Calculated properties

At the DFT (r2SCAN) level, F8 O1 W2 [C2/m] (+2.4% equibiaxial strain in (001)) shows a theoretical band gap of 0.2 eV.
At the DFT-PBEsol level, Mo2 Ta1 [Cmmm] shows a volume of 16 Å³/atom.